First-principles data

YPd₂Al₃ in P6/mmm, neutral yttrium vacancy, relative to the pure elements, supercell of 54 atoms by MACE-MPA-0 (machine-learned potential) => defect formation energy 4.09 eV
RbHg₂InTe₄ in I222, neutral tellurium-on-mercury antisite, relative to the pure elements, supercell of 32 atoms by LDA (remark: doubtful: it includes the strain energy of another functional's geometry) => defect formation energy 0.96 eV
Ta₁₃Mo₃ in Amm2, neutral helium interstitial defect, Ta-rich limit, 32-atom supercell by r²SCAN => defect formation energy 3.50 eV
TiTaCr₄ in F4̄3m, neutral titanium-on-chromium antisite, relative to the pure elements, supercell of 24 atoms by PET-OMat-S (machine-learned potential) => defect formation energy 0.54 eV
YPtZnAl₂ in I4mm, neutral hydrogen interstitial defect, relative to the pure elements, supercell of 25 atoms by TM (remark: doubtful: it includes the strain energy of another functional's geometry) => defect formation energy 0.17 eV
CeNi₂P₂ in I4/mmm, neutral phosphorus vacancy, relative to the pure elements, supercell of 25 atoms by PET-OMat-S (machine-learned potential) => defect formation energy 2.33 eV
CaPt₃Cu₂ in P6/mmm, neutral interstitial calcium, relative to the pure elements, supercell of 36 atoms by HSE (remark: doubtful: it includes the strain energy of another functional's geometry) => defect formation energy -0.13 eV
Rh₂NiAl₄ in R3̄m, neutral interstitial nickel, relative to the pure elements, supercell of 28 atoms by r²SCAN => defect formation energy -1.08 eV
Gd₃Cu₃Sb₄ in I4̄3d, neutral antimony-on-copper antisite, relative to the pure elements, supercell of 40 atoms by r²SCAN (remark: doubtful) => defect formation energy 3.24 eV
V₃FeGaSe₈ in R3m, neutral selenium vacancy (next to 1 Ga and 3 V), relative to the pure elements, supercell of 26 atoms by GGA-PBEsol (remark: doubtful) => defect formation energy 2.37 eV
KLi₆TaO₆ in R3̄m, neutral potassium vacancy, relative to the pure elements, supercell of 56 atoms by r²SCAN+D3(BJ) => defect formation energy 3.94 eV
NbMoSeTe₃ in P3m1, neutral molybdenum-on-selenium antisite, relative to the pure elements, supercell of 24 atoms by r²SCAN (remark: doubtful: it includes the strain energy of another functional's geometry) => defect formation energy 4.58 eV
YPd₂Zn₄ in P4₂/mnm, neutral palladium vacancy, relative to the pure elements, supercell of 28 atoms by GGA-PBEsol => defect formation energy 1.74 eV
Ti₄RuCoCu₂ in P4mm, neutral titanium-on-ruthenium antisite, relative to the pure elements, supercell of 32 atoms by r²SCAN (remark: doubtful) => defect formation energy 0.18 eV
ScCuSnS₃ in Cmc2₁, neutral tin vacancy, relative to the pure elements, supercell of 36 atoms by MACE-MPA-0+D3(BJ) (machine-learned potential) (remark: doubtful) => defect formation energy 1.23 eV
La₂Y₃LuO₉ in P3m1, neutral oxygen vacancy (site 6 of 9), relative to the pure elements, supercell of 45 atoms by r²SCAN => defect formation energy 6.78 eV
La₂Ru₃Co in R3̄m, neutral lanthanum-on-cobalt antisite, relative to the pure elements, supercell of 24 atoms by r²SCAN (remark: doubtful: it includes the strain energy of another functional's geometry) => defect formation energy 2.06 eV
Cd₂HgZnTe₄ in Pmm2, neutral zinc vacancy, relative to the pure elements, supercell of 32 atoms by r²SCAN (remark: doubtful) => defect formation energy 2.34 eV
ZrVF₆ in I4/mmm, neutral zirconium-on-vanadium antisite, relative to the pure elements, supercell of 32 atoms by r²SCAN (remark: doubtful) => defect formation energy 1.02 eV
VSbO₅ in C2/c, neutral copper interstitial defect, relative to the pure elements, supercell of 28 atoms by N12 (remark: doubtful: it includes the strain energy of another functional's geometry) => defect formation energy 0.27 eV
TiNiCu₄Al₂ in Pmmm, neutral nickel-on-titanium antisite, relative to the pure elements, supercell of 32 atoms by optB86b-vdW (remark: doubtful: it includes the strain energy of another functional's geometry) => defect formation energy 0.00 eV
LaY₅As₆ in C2/m, neutral helium interstitial defect, relative to the pure elements, supercell of 36 atoms by r²SCAN => defect formation energy 1.65 eV
K2PbZrSe4 in P2/m, neutral Pb vacancy, 32-atom cell, from the pure elements by GGA-PBEsol => defect formation energy 2.65 eV
CaZnGe in P6̄m2, neutral zinc vacancy (site 1 of 2), relative to the pure elements, supercell of 36 atoms by LDA (remark: doubtful: it includes the strain energy of another functional's geometry) => defect formation energy 1.25 eV